Calculated properties

DFT (r2SCAN) predicts that a two-dimensional structure of Ge2BiSb3Te8 (in-plane ε_xx = ε_yy = +0.75%) has an average nearest-neighbor distance of 2.961 angstrom, a vertical height h between the lowest and highest atoms of 11.17 angstrom, a minimum distance from Bi to its nearest neighbors of 3.090 angstrom and a longest center-to-vertex distance in the Bi coordination polyhedron of 3.205 angstrom.
DFT (r2SCAN) gives Ti3N2O3 (space group Cm) (+1% (010) biaxial strain, out-of-plane dimension fixed) an average nearest-neighbor distance of 1.947 angstrom, a minimum distance from N to its nearest neighbors of 1.980 angstrom and a longest center-to-vertex distance in the N coordination polyhedron of 2.152 angstrom.
DFT (PBEsol) gives CdAgPO4 (space group Cmcm) (-1.5% biaxial strain in the (001) plane, other dimensions held) an average nearest-neighbor distance of 1.748 angstrom, a minimum distance from P to its nearest neighbors of 1.535 angstrom and a longest center-to-vertex distance in the P coordination polyhedron of 1.571 angstrom.
DFT (PBE) predicts that HfNb2O6 (space group C2) (on the lattice of HfTi2O6) has an average nearest-neighbor distance of 1.909 angstrom and a mean distance between the niobium site and the 4 closest atoms of 1.906 angstrom.
DFT (PBEsol) gives zincblende SiGe (+3.6% (110) biaxial strain, out-of-plane dimension fixed) an average nearest-neighbor distance of 2.439 angstrom, a minimum distance from Si to its nearest neighbors of 2.439 angstrom and a longest center-to-vertex distance in the Si coordination polyhedron of 2.472 angstrom.
rev-vdW-DF2 gives MoSeTe (space group P-6m2) (+2% (0001) biaxial strain, out-of-plane dimension fixed) an average nearest-neighbor distance of 2.653 angstrom, a minimum distance from Te to its nearest neighbors of 2.723 angstrom and a longest center-to-vertex distance in the Te coordination polyhedron of 2.723 angstrom.
DFT (PBEsol) predicts that Sn5S2Se2Te (space group R-3m) (with the lattice vectors of Ge5S2Se2Te) has an average nearest-neighbor distance of 2.750 angstrom and a mean distance between the tin site and the 6 closest atoms of 2.774 angstrom.
DFT (r2SCAN) predicts that Nb2MoSi6 (space group C222) (-2.25% (001) biaxial strain, out-of-plane dimension fixed) has an average nearest-neighbor distance of 2.535 angstrom, a minimum distance from Nb to its nearest neighbors of 2.572 angstrom and a longest center-to-vertex distance in the Nb coordination polyhedron of 2.724 angstrom.